* isolated Au adatom on Cl-covered Si(111) (Cl bound 1:1 to the top-layer Si atoms): PBEsol (remark: the same calculation in r2SCAN+rVV10 missed its lab check on metal adatoms; the adatom is metastable, as it's lower once it enters or rearranges the surface) adsorption energy from the free atom (negative if bound) -1.352 eV
* isolated Mo(ads) at step B (triangular microfacet) of Cu(111): transition-state theory on RPBE with r2SCAN+rVV10's prefactor (remark: the same calculation in r2SCAN+rVV10 missed its lab check on barriers; the adatom is metastable, as it's lower once it enters or rearranges the surface; only a scale, as the barrier is under 3 kT) rate per path of hopping on the terrace (25 °C) 5.4e+11 s⁻¹, rate per path of hopping on the terrace (100 °C) 5.9e+11 s⁻¹, rate per path of hopping on the terrace (250 °C) 6.6e+11 s⁻¹, rate per path of hopping on the terrace (400 °C) 7e+11 s⁻¹